DFT results

Ni$_2$Si/Si(111) by DFT-r2SCAN => interface energy 0.511 J/m²
SiO$_2$–Rh$_3$W interface by r²SCAN with HSE06 band edges (remark: a learned potential made the glass; doubtful) => hole barrier 4.88 eV
Ti$_3$AlC(111) grown on Ti$_3$InN(111), lattice match 2 by r²SCAN+rVV10 => work of separation 5.50 J/m², shortest distance across 2.09 Å, contact potential 0.784 eV
NiAl(110)/tetragonal zirconia-structured ZrO$_2$(001) interface by r²SCAN+rVV10 => spacing 2.00 Å